Computed values

According to DFT-PBEsol, hexagonal zirconium hafnium carbide (Zr$_2$HfC) (space group P6$_3$/mmc, hexagonal) (lattice fixed to that of Zr$_2$RuC) has an average distance from each atom to its closest neighbor of 2.381 Å and a ⟨d$_{NN}$⟩ (Hf site, 6-fold coordination) of 2.860 Å. At the DFT-PBEsol level, hcp magnesium (space group P6$_3$/mmc, hexagonal) (+3% (0001) biaxial strain, out-of-plane dimension fixed) shows an average distance from each atom to its closest neighbor of 3.191 Å, a shortest center-to-vertex distance in the Mg coordination polyhedron of 3.191 Å and a d$_{max}$ from Mg to its first coordination shell of 3.277 Å. According to DFT-PBEsol, AlB2-type tantalum diboride (space group P6/mmm, hexagonal) (-3% (11-20) biaxial strain, out-of-plane dimension fixed) has an average distance from each atom to its closest neighbor of 1.936 Å, a shortest center-to-vertex distance in the Ta coordination polyhedron of 2.350 Å and a d$_{max}$ from Ta to its first coordination shell of 2.380 Å. According to DFT-PBEsol, monoclinic Cu-Al compound CuAl$_5$ (space group P2/m, monoclinic) (lattice fixed to that of AgAl$_5$) has an average distance from each atom to its closest neighbor of 2.765 Å and a ⟨d$_{NN}$⟩ (Cu site, 12-fold coordination) of 2.818 Å. At the DFT-PBEsol level, rutile-type osmium dioxide (-4.5% (110) biaxial strain, out-of-plane dimension fixed) shows an average distance from each atom to its closest neighbor of 1.885 Å, a shortest center-to-vertex distance in the Os coordination polyhedron of 1.855 Å and a d$_{max}$ from Os to its first coordination shell of 1.955 Å. According to DFT (r2SCAN), tetragonal AlBN$_2$ (space group P-4m2, tetragonal) ([001], [100] shear strain component = +4.5%) has an average distance from each atom to its closest neighbor of 1.692 Å, a shortest center-to-vertex distance in the Al coordination polyhedron of 1.818 Å and a d$_{max}$ from Al to its first coordination shell of 1.852 Å. At the DFT-PBEsol level, Ti2CuGa (space group P4/mmm) (on the lattice of Ti2CuAl) shows an average distance from each atom to its closest neighbor of 2.705 Å and a ⟨d$_{NN}$⟩ (Ga site, 12-fold coordination) of 2.785 Å. At the DFT-PBEsol level, InGaSb2N4 (space group I-4) (on the lattice of InGaAl2N4) shows an average distance from each atom to its closest neighbor of 1.890 Å and a ⟨d$_{NN}$⟩ (Sb site, 4-fold coordination) of 2.045 Å.